DFT results

Task: estimate the r2SCAN ΔSCF on HSE06 geometries result for an O atom (bonded to 1 H at 0.97 Å and 2 Al at 1.83 to 1.90 Å; bonded to the added H; 1.7 Å into the amorphous Al2O3 from the interface) at W on In's site with added H (charge +4; at the interface) in a stack of amorphous Al2O3 film on bixbyite-phase In2O3(001) (remark: atoms' shifts narrowly missed their lab check; one small model of the interface; includes a wider rearrangement of the stack).
Answer: core-level O 1s binding-energy shift (relative to the same atom without the defect) 3.30 eV

Q: What does r2SCAN give for zirconium mononitride in Fm-3m, cubic (isotropic in-plane tensile strain, (111) orientation, out-of-plane lattice spacing optimized) (remark: not checked against measurements; approximate; only a few wavevectors were tested)?
A: The true stress at the first instability (by a soft phonon) is 38.8 GPa and the engineering biaxial strain at the first instability is 11.2 %.

Q: What does HSE06 give for Zr substituting for Si next to interstitial Cu in α-quartz silicon dioxide (charge 0, spin 1/2, about C1 symmetry, nucleus: O with 1 Si at 1.59 Å and 1 Zr at 1.94 Å, 4.05 Å from the atom with the most spin) (remark: this charge is never the stable one)?
A: The principal ¹⁷O hyperfine value (smallest in size) is -12.5 MHz, the principal ¹⁷O hyperfine value (middle in size) is -12.8 MHz, the principal ¹⁷O hyperfine value (largest in size) is -15.1 MHz and the core-polarization part of the isotropic ¹⁷O hyperfine coupling is -0.10 MHz.

Task: estimate the r2SCAN+rVV10 result for a T-phase (P4mm) PbZr0.5Ti0.5O3 (001) layer between two grounded Rh (001) contacts (17 cation planes thick, ending in PbO, ordered alloy, fcc Rh strained to fit the film, single domain, planes counted from the interface that the polarization points away from) (remark: not checked against measurements; the electrode is strained by up to 6.0%; an interface reacted).
Answer: out-of-plane polar cation-anion offset in cation plane 1 0.91 Å, out-of-plane polar cation-anion offset in cation plane 2 0.40 Å, out-of-plane polar cation-anion offset in cation plane 3 0.47 Å, out-of-plane polar cation-anion offset in cation plane 4 0.36 Å, out-of-plane polar cation-anion offset in cation plane 5 0.49 Å and out-of-plane polar cation-anion offset in cation plane 6 0.36 Å

Task: estimate the rev-vdW-DF2 on r2SCAN+rVV10 geometries result for the reaction As-Se + HCl → As-Cl + H-Se of one molecule with one As-Se bond in amorphous As2Se3 (at one 2.41 Å bond picked as typical, with the attacked As bonded to 3 Se, and the leaving Se to 2 As at an angle of 93° to the bond) (remark: not checked against measurements; a learned potential made the glass).
Answer: energy of the molecule beside the bond before it reacts (relative to the free gas and the empty glass) 0.77 eV

Task: estimate the r2SCAN molecular dynamics result for the recoil ejection of Hf from the surface of HfO2(-111) in its monoclinic phase, terminated by 2.3 terminal and 2.3 bridging OH per square nanometre, with OH then replaced by F at a density of 4.6 per square nanometre (one trajectory following a 22.85 eV push of Hf directly away from the surface along its normal, 5 Hf-O and 2 Hf-F bonds holding it, 1.19 Å beneath the uppermost atom, 1.31 nm² cell at 0 K).
Answer: angle of its flight from the normal (as the HfF2O comes clear) 43 degrees, kinetic energy of its lateral motion (as the HfF2O comes clear) 0.98 eV, kinetic energy of its rotation and vibration (as the HfF2O comes clear) 2.42 eV, kinetic energy of the slab (as the HfF2O comes clear) 3.12 eV and largest displacement in the slab (as the HfF2O comes clear) 1.10 Å

Task: estimate the PBEsol result for RP-phase Sr4Ti3O10 with 4 Pb_Sr per 2 f.u. (lowest-energy arrangement found, stress-free, space group P1, axes of the ideal Ruddlesden-Popper cell with a ≤ b, single domain at 0 K, clamped strain) (remark: the same calculation in r2SCAN+rVV10 missed its lab check; the cell is polar, so this may be a frozen ferroelectric's response).
Answer: lowest principal static permittivity 41.0, middle principal static permittivity 150 and highest principal static permittivity 160

Q: What does HISS give for a substitutional O on the site of a threefold N with two Si and one Al neighbours, near the Si3N4/polar Al0.25Ga0.75N interface (1.1 Å into the a-Si3N4 layer from interface 1 with the (0001) metal face of Al0.25Ga0.75N) (remark: one site in one model; not checked against measurements)?
A: The passivation reaction energy (negative if exothermic) exchanging atoms with O2 molecules and N2 molecules (Fermi level at mid-gap of Al0.25Ga0.75N) is -3.56 eV.

Q: What does r2SCAN-D4/SMD//B3LYP-D4 give for HF2⁻-induced splitting of GeH2(SiH3)-SiH3 (SiGe model cluster) at its Ge–Si bond under aqueous conditions (microsolvated by 4 additional H2O, c(etchant) = 1 mol/L, direct path without an adduct) (remark: this method missed its lab check)?
A: The Gibbs energy of the reactant complex relative to the separated reactants (25 °C) is 26.2 kJ/mol, the Gibbs energy of the transition state relative to the separated reactants (Ge-F forms, Ge-Si breaks and H transfer, 25 °C) is 152.5 kJ/mol and the Gibbs energy of the product complex relative to the separated reactants (25 °C) is 25.1 kJ/mol.

Q: What does PW6B95-D3(BJ)//ωB97X-D3(BJ) give for an intermediate of the gas-phase ligand exchange Co(Me-amd)2 + AlH3 → CoH(Me-amd) + AlH2(Me-amd) (quartet, with both the old and the new bonds; Me-amd: N,N'-dimethylacetamidinate) (remark: not checked against measurements)?
A: The enthalpy at 298 K relative to the separated reactants is -220.6 kJ/mol.

Task: estimate the optB86b-vdW on r2SCAN geometries result for interstitial Ir in tantalum disilicide in P6222, hexagonal (remark: not checked against measurements).
Answer: solution energy (against bulk Ir) 2.53 eV

Q: What does HSE06 give for Be substituting for Ga next to Ca substituting for Ga in monoclinic gallia (charge -1, spin 1/2, on the Ga site with 4 O at a mean 1.84 Å and the Ga site with 6 O at a mean 2.00 Å, about C1 symmetry, nucleus: O with 3 Ga at 1.84 to 1.95 Å, 2.76 Å from the atom with the most spin)?
A: The principal ¹⁷O hyperfine value (smallest in size) is 0.41 MHz, the principal ¹⁷O hyperfine value (middle in size) is 0.53 MHz, the principal ¹⁷O hyperfine value (largest in size) is -10.2 MHz and the core-polarization part of the isotropic ¹⁷O hyperfine coupling is 2.60 MHz.

Q: What does r2SCAN give for interstitial Pt in ferroelectric lithium metatantalate?
A: The Bader charge of the Pt atom (defect charge 0) is -0.06 e and the Bader charge of the Pt atom (defect charge -2) is -0.79 e.

Task: estimate the HSE06-D3(BJ)//r2SCAN+rVV10 result for the reaction O-H* + ZnEt2 → O-ZnEt* + C2H6 (first ligand exchange) on hydroxylated monoclinic ZrO2(-111) surface bearing 4.5 bridging OH per nm² (1.33 nm² supercell).
Answer: calculated gap of the thin slab with its surface states (before the step) 5.55 eV, highest occupied level of the slab (before the step, relative to vacuum) -7.23 eV, lowest unoccupied level of the slab (before the step, relative to vacuum) -1.69 eV, calculated gap of the thin slab with its surface states (after the step, with any gaseous product gone) 5.18 eV, highest occupied level of the slab (after the step, with any gaseous product gone, relative to vacuum) -6.79 eV and lowest unoccupied level of the slab (after the step, with any gaseous product gone, relative to vacuum) -1.60 eV

Task: estimate the r2SCAN+rVV10 result for Sr-site-substituted SrTiO3 in the perovskite structure (7 Ca per 8 f.u.) (single SQS, zero stress, space group Pm, pseudocubic axes a ≤ b ≤ c) (remark: not checked against measurements; the perovskite cell's tilts and polarity may come from its cation order).
Answer: largest deviation of a cell angle from 90° 0.7 degrees

Task: estimate the harmonic transition-state theory on RPBE//rev-vdW-DF2 result for the reaction Cu(CH3C(O)CHC(CH2)O)(P(CH3)3)* → Cu(P(CH3)3)* + CH3C(O)CHC(CH2)O* on Al/Cu-terminated η2-CuAl(001) (axes b < c < a).
Answer: log10 of the backward rate constant in s⁻¹ (300 °C, per site at unit coverages) 6.0

Q: What does PBEsol give for Co diffusion along the Σ13 (431)[-111] symmetric tilt grain boundary in fcc Cu (remark: the same calculation in r2SCAN missed its lab check)?
A: The energy of the substitutional Co above the most stable state of Co there is 0.00 eV, the energy of the pair of substitutional Co and a vacancy on Cu sites above the most stable state of Co there is 0.20 eV and the energy of the Co interstitial or interstitialcy above the most stable state of Co there is 0.14 eV.

Q: What does transition-state theory on RPBE with r2SCAN+rVV10's prefactor give for a single Cu adatom on Al(111) with Ga in a quarter of its top layer (remark: not checked against measurements; the adatom is metastable, as it's lower once it enters or rearranges the surface; the added element's arrangement is assumed)?
A: The rate per path of hopping in the easiest direction (25 °C) is 9.5e+09 s⁻¹, the rate per path of hopping in the easiest direction (100 °C) is 3e+10 s⁻¹ and the rate per path of hopping in the easiest direction (250 °C) is 1.1e+11 s⁻¹.

Task: estimate the r2SCAN+rVV10//rev-vdW-DF2 result for Mo–ligand bond scission in Mo(CH3C(O)CHC(CH2)O)(acac)* yielding Mo(acac)* + CH3C(O)CHC(CH2)O* on Mo(111) (acac: acetylacetonate) (remark: the same calculation in rev-vdW-DF2 missed its lab check; close to its periodic image, so may depend on the cell's size; the barrier may be far too high, as the path may not begin at the reactant's lowest pose).
Answer: activation barrier from the adsorbed reactant 0.69 eV

Task: estimate the HSE06 result for Sc substituting for Si next to a C vacancy in 4H-carborundum in P63mc, hexagonal (4H polytype, charge -2, spin 1/2, on the hexagonal site of C and the quasi-cubic site of Si, about Cs symmetry, nucleus: Sc with 4 C at 2.18 to 2.95 Å, part of the defect and with the most spin) (remark: not checked against measurements).
Answer: quadrupole coupling eQVzz/h of ⁴⁵Sc -1.91 MHz and field-gradient asymmetry η 0.20

Task: estimate the LAK on r2SCAN geometries result for an In atom (bonded to 6 O; 3.48 Å from the defect) at interstitial H (charge +1; as a hydroxyl; nearest metals Ga at 2.4 Å, Ga at 2.5 Å, Ga at 2.7 Å, Ga at 2.7 Å and In at 3.5 Å) in a-InGaO (In:Ga = 1:5) (remark: such values missed their lab check, which had only other elements; a learned potential made the glass; includes a lasting rearrangement of the glass).
Answer: quadrupole coupling C_Q of ¹¹⁵In -174 MHz

Task: estimate the B3LYP-D4/C-PCM result for the third transition state in the aqueous cleavage of the Si-O bond of Si(OH)3-OB(OH)3⁻ (a cluster model of borosilicate glass) by H2F3⁻ (3 further explicit waters, etchant at 1 mol/L, associative path; at this point: Si-O breaks) (remark: continuum solvation is poor at so high a charge).
Answer: Si-O distance (bond to the leaving group) 2.255 Å and magnitude of the imaginary frequency 128 cm-1

Task: estimate the PBEsol result for Mg-Zr co-doped h-BN-like AlN (8.33% Mg, 8.33% Zr of cation sites), constrained to be planar (epitaxially strained to the (0001) plane of the wurtzite phase at +1% biaxial strain, single Al40Mg4Zr4N48 SQS) (remark: not checked against measurements).
Answer: energy relative to the wurtzite film 222.3 meV per formula unit

Task: estimate the transition-state theory on r2SCAN+rVV10 result for the etch step (*Ge)Ge(OH)3 + HF(g) → *GeH + GeF(OH)3(g) (HF breaking the last Ge-Ge back bond) on slab of Ge(111) whose top-layer atoms are each capped with one H (1.25 nm² surface cell) (remark: this method missed its lab check on barriers).
Answer: log10 of the rate of crossing the barrier in s⁻¹ (from the gas at 1 Torr, per free site, 25 °C) -18.9, log10 of the rate of crossing the barrier in s⁻¹ (from the gas at 1 Torr, per free site, 250 °C) -10.0, log10 of the rate of crossing the barrier in s⁻¹ (from the gas at 1 Torr, per free site, 600 °C) -5.2, log10 of the rate constant of crossing the barrier in s⁻¹ (from the adsorbed state, 25 °C) -18.1, log10 of the rate constant of crossing the barrier in s⁻¹ (from the adsorbed state, 250 °C) -5.0 and log10 of the rate constant of crossing the barrier in s⁻¹ (from the adsorbed state, 600 °C) 2.0

Q: What does harmonic transition-state theory on optB88-vdW//rev-vdW-DF2 give for the reaction CO* → C* + O* on Si/Ti-terminated C54-TiSi2(131) (axes a < b < c) (remark: the same calculation in rev-vdW-DF2 missed its lab check on barriers; the surface itself rearranges)?
A: The log10 of the backward rate constant in s⁻¹ (300 °C, per site at unit coverages) is -5.1.

Q: What does LAK ΔSCF on r2SCAN geometries give for a Zr atom (bonded to 5 O at 2.08 to 2.18 Å, 1 F at 2.24 Å and 1 N at 2.73 Å; bonded to the added F; 2.7 Å into the amorphous ZrO2 from the electrode's outer plane) at F on O's site (1.9 Å into the amorphous ZrO2 from the electrode's outer plane) in a stack of sandwich of non-crystalline ZrO2 between TiN(001) slabs (oxygen content raised by 5.2 atoms per nm²) (remark: atoms' shifts narrowly missed their lab check; one small model of the interface; a final state screened by an electron from the metal, up to 1 eV under the poorly screened one; without the defect, a final state screened by an electron from the metal, up to 1 eV under the poorly screened one)?
A: The core-level Zr 3d binding-energy shift (relative to the same atom without the defect) is 0.13 eV.

Q: What does RPBE on r2SCAN geometries give for Pd solute in cobalt disilicide in Fm-3m, cubic (Δμ_i ≤ 0 and vacancy E_f ≥ 0 as the only bounds on the rich limits, no limits from other compounds) (remark: the same calculation in r2SCAN missed its lab check; this route is in doubt)?
A: The equilibrium activation energy of diffusion by Si vacancies, from its most stable site (Co-rich) is 2.75 eV and the equilibrium activation energy of diffusion by Si vacancies, from its most stable site (Si-rich) is 4.61 eV.

Task: estimate the PBEsol on rescaled r2SCAN geometries result for a freestanding 0.42 nm thick membrane with (100) surface orientation, made of Cu3Al in Pmmn, orthorhombic (a shorter than b, 2 atomic layers, 300 K, current along [010]) (remark: not checked against measurements).
Answer: ballistic conductance per width (Fermi level shifted by -0.2 eV) 5.47 G₀/nm, ballistic conductance per width (Fermi level shifted by -0.1 eV) 6.03 G₀/nm, ballistic conductance per width (Fermi level shifted by +0.1 eV) 6.70 G₀/nm and ballistic conductance per width (Fermi level shifted by +0.2 eV) 6.78 G₀/nm

Task: estimate the LC-ωPBE-D3(BJ)/SMD//B3LYP-D4 result for HF-induced splitting of Ge(OH)3-OGe(OH)3 (GeO2 model cluster) at its Ge–O bond under aqueous conditions (extra explicit waters: 4, etchant: 1 M, mechanism: associative) (remark: this method missed its lab check; the change with temperature is unreliable).
Answer: log10 of the Eyring rate per bond in s⁻¹ (80 °C, 1 mol/L of etchant) 5.0

Q: What does rev-vdW-DF2//r2SCAN+rVV10 give for the ligand transfer F* + TiCl4 → Cl* + TiFCl3, which hands Cl to a top Sc atom (originally bonded to 5 F; already with 2 Cl in place of as many F) on ScF3(100) at its fivefold site (1.62 nm² cell) (remark: r2SCAN+rVV10 missed its lab check on barriers; a higher saddle may lie on the way; a lower path may exist; other bonds change too; the saddle covers only part of the step)?
A: The activation barrier (from the adsorbed state) is 0.34 eV, the transition-state energy (relative to the separated reactants) is -0.59 eV, the reverse barrier (from the adsorbed products) is 0.01 eV and the overall barrier (largest rise from any state to a later one, desorption included) is 0.72 eV.

Q: What does HSE06 give for an O vacancy near the amorphous SiO2/β-Ga2O3(-201) interface (β-Ga2O3 side of interface 2, 0.9 Å deep, site bound to 3 Ga atoms) (remark: one site in one model; not converged with the cell's size; this method missed its lab check)?
A: The transition level above valence band of β-Ga2O3 (+2/0) is 2.41 eV, the transition level below conduction band of β-Ga2O3 (+2/0) is 1.78 eV, the transition level above valence band of amorphous SiO2 (+2/0) is 2.78 eV and the transition level below conduction band of amorphous SiO2 (+2/0) is 4.69 eV.

Q: What does PBEsol on HSE06 geometries give for Tc substituting for Si in beta-trisilicon tetranitride (charge 0, spin 1/2, about Cs symmetry, nucleus: Si with 4 N at 1.70 to 1.74 Å, 3.01 Å from the atom with the most spin, mean of 2 alike)?
A: The net spin on the atom (in its Voronoi cell) is 0.008 electrons.